- Na2Cu3Ge4O12 (P-1): r2SCAN+U Curie–Weiss temperature -68 K